PBEsol predicts that the band of the Si-O stretch of OH bonded to Si (mixed with the motion of the slab's own bonds; bend of OH bonded to Si; one mode per cell) at the reacting site before the step O-Hf(C5H5)(NMe2)(OH)* + H2O → O-Hf(C5H5)(OH)2* + HNMe2 (earlier: HfCp(NMe2)3 binds at O-H and loses NMe2 as HNMe2, then H2O replaces the grafted group's NMe2 with OH, releasing HNMe2) on α-cristobalite SiO2(101) with 4.9 single silanols per nm² (1.6 nm² cell) (remark: such values missed their lab check in r2SCAN+rVV10) has a harmonic wavenumber of 918 1/cm.